Computed values

At the r2SCAN + transition-state theory with a kT/h prefactor level, a near-interface Si dangling-bond defect backed by one Si and two O in SiO2 on Si(001) (model 2) (0.9 Å into the amorphous SiO2 from interface 1, total charge 0, reaction: Si• + H2O → Si-OH + H) (remark: one path at one site in one model; the bonds that change differ from those named; not checked against measurements) shows a log10 k_−1 (k_−1 in s⁻¹, reverse step, ZPE-corrected) at 125 °C of 6.0 and a log10 k_−1 (k_−1 in s⁻¹, reverse step, ZPE-corrected) at 400 °C of 9.1.

According to r2SCAN + transition-state theory with a kT/h prefactor, a Si dangling bond (backed by three C) near the interface of SiO2 on the polar faces of 4H-SiC (model 3) (0.6 Å into the 4H-SiC from interface 1, the Si face, (0001), of 4H-SiC against SiO2, total charge +1, reaction: Si-H + H on an anion → bare Si + H2) (remark: one path at one site in one model; the same calculation in HSE06 missed its lab check) has a log10 k_−1 (k_−1 in s⁻¹, reverse step, ZPE-corrected) at 125 °C of 6.9 and a log10 k_−1 (k_−1 in s⁻¹, reverse step, ZPE-corrected) at 400 °C of 9.6.

At the RPBE + transition-state theory with a kT/h prefactor level, a Si dangling bond (backed by two Si and one O) near the interface of HfO2/SiO2 on Si(001) (0.6 Å into the Si from interface 1, the upper (001) face of Si against SiO2, total charge 0, reaction: Si-H → bare Si + H on a nearby anion) (remark: one path at one site in one model; the products have a lower arrangement; the same calculation in HSE06 missed its lab check) shows a log10 k_−1 (k_−1 in s⁻¹, reverse step, ZPE-corrected) at 125 °C of 10.2 and a log10 k_−1 (k_−1 in s⁻¹, reverse step, ZPE-corrected) at 400 °C of 11.6.

According to r2SCAN+rVV10 + transition-state theory with a kT/h prefactor, a Si dangling bond (backed by two Si and one Ge, a model of the Pb1 centre) near the interface of SiO2/Si0.75Ge0.25(001) interface with the Si0.75Ge0.25 strained to Si (1.0 Å into the Si0.75Ge0.25 from interface 1, total charge 0, reaction: Si-H + HF → Si-F + H2) (remark: one path at one site in one model; the products have a lower arrangement; not checked against measurements) has a log10 k_−1 (k_−1 in s⁻¹, reverse step, ZPE-corrected) at 125 °C of -5.6 and a log10 k_−1 (k_−1 in s⁻¹, reverse step, ZPE-corrected) at 400 °C of 2.2.

According to HSE06 + transition-state theory with a kT/h prefactor, oxygen vacancy (V_O) close to the interface between amorphous HfO2 and amorphous InGaZnO4 (1.9 Å into the amorphous HfO2 from interface 1, total charge +2, reaction: H in the O vacancy + H on a nearby anion → the vacancy + H2) (remark: one path at one site in one model; not checked against measurements) has a log10 k_−1 (k_−1 in s⁻¹, reverse step, ZPE-corrected) at 125 °C of 8.0 and a log10 k_−1 (k_−1 in s⁻¹, reverse step, ZPE-corrected) at 400 °C of 10.2.

At the HISS + transition-state theory with a kT/h prefactor level, a Ga dangling bond with two As and one O back-bond near the Al2O3/cation-terminated In0.5Ga0.5As(001) interface (0.5 Å into the In0.5Ga0.5As from interface 2, the lower cation-terminated (001) face of In0.5Ga0.5As against Al2O3, total charge 0, reaction: Ga• + H2O → Ga-OH + H) (remark: one path at one site in one model; the released atom ends up bonded, not free; the products have a lower arrangement; not checked against measurements) shows a log10 k_−1 (k_−1 in s⁻¹, reverse step, ZPE-corrected) at 125 °C of 9.0 and a log10 k_−1 (k_−1 in s⁻¹, reverse step, ZPE-corrected) at 400 °C of 10.8.

According to HISS + transition-state theory with a kT/h prefactor, regular O site near the interface between amorphous InGaZnO4 and amorphous SiO2 on top of it (4.2 Å into the amorphous InGaZnO4 from interface 1, total charge +1, reaction: O-H → H on another O, sought towards the channel's middle) (remark: one path at one site in one model; not checked against measurements) has a log10 k_−1 (k_−1 in s⁻¹, reverse step, ZPE-corrected) at 125 °C of 8.9 and a log10 k_−1 (k_−1 in s⁻¹, reverse step, ZPE-corrected) at 400 °C of 10.8.